Calculated properties

crystal & space group & system & theory & calculated band gap [eV] \\
\hline
CdMgTe$_{4}$Zn$_{2}$ & P3m1 & (11$\bar{2}$0) slab, 11.0 Å thick film & DFT (PBEsol) & 1.88 \\